Simulation summary

| formula | space group | system | method | remark | formation energy E_f [eV] |
|---|---|---|---|---|---|
| WPt intermetallic | Amm2 | neutral tungsten monovacancy (next to 8 Pt and 4 W), supercell size: 36 atoms, chemical potential limit: Pt-rich | r²SCAN | - | 2.54 |
| NaScAs2O7 | C2 | neutral O vacancy (site 2 of 4), 33-atom cell, from the pure elements | PBEsol | - | 2.33 |
| Cs2LuAgCl6 | Fm-3m | neutral Cs vacancy, 40-atom cell, from the pure elements | PBEsol | - | 4.69 |
| lanthanum indium nitride (La9In3N2) | P-3m1 | neutral interstitial lanthanum, relative to the pure elements, supercell of 28 atoms | PBEsol | - | 2.53 |
| PtLa4SeS2 | P2/m | neutral lanthanum monovacancy (next to 1 Pt, 3 S and 2 Se), relative to the pure elements, supercell of 32 atoms | PBEsol | - | 3.21 |
| Pb2Cd5Te7 | P1 | neutral Te vacancy (site 7 of 7), 28-atom cell, from the pure elements | TM | doubtful: it includes the strain energy of another functional's geometry | 2.00 |
| ZrHf3C2N2 | R3m | neutral hafnium monovacancy (site 3 of 3), relative to the pure elements, supercell of 32 atoms | HSE06 | doubtful: it includes the strain energy of another functional's geometry | 5.66 |
| scandium zinc rhodium oxide (ScZnRhO4) | Imma | neutral zinc-on-scandium antisite defect, relative to the pure elements, supercell of 28 atoms | PBEsol | - | 5.78 |